Computed values

HSE06 run on α-quartz SiO2, Ag interstitial (Ag(i)), charge 0, spin 1/2, about C2 symmetry, nucleus: O with 2 Si at 1.62 to 1.63 Å, 2.96 Å from the atom with the most spin, mean of 2 alike (remark: this charge is never the stable one) finished: PAW-sphere p spin population of the atom = 0.003 electrons